DFT results

Crystal; Symmetry; Case; Theory; Remark; Result
ordered Si₀.₈₇₅Ge₀.₁₂₅; #215; -; DFT (PBE); -; formation energy per atom 0.01 eV/atom
Ga₂AlPSb₂(112̄0) surface; #156; film 8.4 angstroms in thickness; PET-OMAD-S (machine-learned potential); -; surface energy γ 0.53 J/m^2
MoGeSi(100) surface; #107; film 4.9 angstroms in thickness; DFT (PBE); -; surface energy γ 2.10 J/m^2
Li₂NbBiO₆(112̄0) surface; #148; film 10.4 angstroms in thickness; DFT (PBE); doubtful: it includes the strain energy of another functional's geometry; surface energy γ 0.84 J/m^2